Simulation summary

According to r²SCAN on r²SCAN+rVV10 geometries, a C atom (in C8H19MoN2S; bonded to 3 H and C; one of 6 alike) of the adsorbed product of the step O-Mo(NtBu)2(NMe2)* + H2S → O-Mo(NtBu)2(SH)* + HNMe2 (earlier: Mo(NtBu)2(NMe2)2 binds at O-H and loses NMe2 as HNMe2) on α-cristobalite SiO2 (101) with silanol number αOH = 4.9 nm⁻² (single silanols) (coverage 0.61 per nm²) (remark: the product may have lower forms) has a ground-state QTAIM charge of C of 0.04 e, a C Bader charge (core-hole state, incl. hole charge) of -1.09 e, an adsorbate's uptake of Bader electrons in response to core ionisation (overstates the charge transfer) of 0.08 and a peak-to-peak variation of the initial-state carbon 1s shift among like atoms of 0.21 eV.

At the DFT (r2SCAN) level, the Mg–F complex (Mg_Si–F_i) in 4H-silicon carbide (4H polytype, charge -1, on the Si site with 4 C at 1.88 to 1.89 Å) shows a q_Bader(C) averaged over 2 atoms 2.2 Å from the defect center of -2.74 e, a Bader charge on a single C atom at 2.3 Å from the defect centre, the lower of 2 distinct values there of -2.76 e, a q_Bader(C) for one atom 2.3 Å from the defect center (higher of 2 distinct values at this distance) of -1.50 e, a Bader effective charge of an individual Si atom at a distance of 2.9 Å from the defect center of 2.75 e, a q_Bader(Si) averaged over 3 atoms 3.1 Å from the defect center of 2.75 e and a Bader effective charge of an individual C atom at a distance of 3.2 Å from the defect center of -2.74 e.